Cs1 F6 Fe1 Ni1 (Imma); DFT-HSE06; sizes of the largest moments within atomic spheres (Fe) 4.11 μB; sizes of the largest moments within atomic spheres (Ni) 1.75 μB; sizes of the largest moments within atomic spheres (F) 0.14 μB
Ag1 Ba1 La1 Te3 (Cmcm); r2SCAN + SOC; valence spin splitting 0.00 meV; valence spin splitting coefficient α 0.00 eV Å; conduction spin splitting 0.00 meV; conduction spin splitting coefficient α 0.00 eV Å
Pm1 Rb1 Te4 (P4/nbm); r2SCAN+rVV10 (remark: 4f levels left out); energy above hull 0.0 meV/atom; density 5.70 g/cm³; formation energy with spin-orbit coupling -1.131 eV/atom
ZrRhPdAu (Pmmm); DFT-r2SCAN; elastic constant (C11) 287 GPa; elastic constant (C12) 165 GPa; elastic constant (C13) 150 GPa; elastic constant (C22) 289 GPa; elastic constant (C23) 146 GPa; elastic constant (C33) 279 GPa
Cu3 Pd4 Ta1 (I4/mmm); DFT-r2SCAN; bulk modulus 184 GPa
Ba2 Cs3 Pa1 S6 (C2/m); r2SCAN+rVV10; hole mass (at 8° from a) 1.9 m_e; hole mass (along b) 2.7 m_e; hole mass (at 8° from the normal to the ab plane) 7.0 m_e
MgZrPd2Ga2 (P-3m1); DFT-r2SCAN; quadrupole coupling size (Zr) 14.6 MHz; highest NQR line (Zr) 4.37 MHz; field gradient Vzz (Pd) 10.1 ×10²¹ V/m²; field gradient's asymmetry (Pd) 0.00; quadrupole coupling size (Pd) 161 MHz; highest NQR line (Pd) 48.3 MHz
CsLi3Ca4Br12 (Im-3); r2SCAN+rVV10; distance to the next valence band 0.00 eV
Ag1 Ca2 Pd2 (C2/c); DFT-r2SCAN; resistivity times mean free path along worst axis 26.4 ×10⁻¹⁶ Ω m²
Ti4WGa3 (I4/mmm); DFT-r2SCAN; unscreened plasma energy of free electrons 2.40 eV; least unscreened plasma energy over polarisations 2.25 eV; lowest plasmon 17.55 eV; sunlight absorbed by an opaque piece 46 %; daylight through a 10 nm film 18 %; width of hyperbolic range 0.00 eV
Cr1 F6 In2 Zn1 (I4/mmm); r2SCAN+U; electron mass (in the ab plane) 0.36 m_e; electron mass (along c) 0.84 m_e
C5H8CuO5 (P21/c); r2SCAN+rVV10; mean electron effective mass 19.00 electron masses